Calculations on B-for-Si substitution at the Σ9 (221)[1-10] STGB of fluorite-structured CoSi2 (0.79 solutes per nm² of boundary) with r2SCAN yield a nearest-neighbour B–Co spacing (minimum) of 1.95 Å, a nearest-neighbour B–Si spacing (minimum) of 2.09 Å, a Bader charge q_B of the B impurity of -0.65 e and an expansion normal to the boundary relative to the clean boundary of -0.03 Å.

With r2SCAN, we obtain for an Si₂=O• centre in place of the Si₂=N• dangling bond near the interface of Si2N2O on Si(001) (z = 0.4 Å into amorphous Si2N2O, with z = 0 at interface 1) (remark: one site in one model; shallow levels aren't counted) a stable defect charge state q from VBM to CBM of Si of 0.00 e.

Calculations on complex of one oxygen vacancy and 2 hydrogen atoms near the a-ZrO2/a-Al2O3 interface (z = 0.1 Å into amorphous Al2O3, with z = 0 at interface 1) with HISS (remark: one site in one model; the passivant doesn't stay bonded at the defect; the defect moves or rebonds away from this site; its depth differs with its charge; the same calculation in HSE06 missed its lab check) yield a (+4/0) charge transition level above the VBM of amorphous ZrO2 of 4.03 eV.

Calculations on cubic NbC [Fm-3m] (under [110] uniaxial tensile stress) with r2SCAN (remark: past the first instability in r2SCAN) yield a transverse strain ε_⊥ orthogonal to [001] and the load under an applied tensile strain of 25% of -7.1 %, a transverse strain ε_⊥ orthogonal to [001] and the load under an applied tensile strain of 27.5% of -7.6 %, a transverse strain ε_⊥ orthogonal to [001] and the load under an applied tensile strain of 30% of -7.7 %, a transverse strain ε_⊥ orthogonal to [001] and the load under an applied tensile strain of 32.5% of -8.1 %, a transverse strain ε_⊥ orthogonal to [001] and the load under an applied tensile strain of 35% of -8.2 % and a transverse strain ε_⊥ orthogonal to [001] and the load under an applied tensile strain of 37.5% of -8.4 %.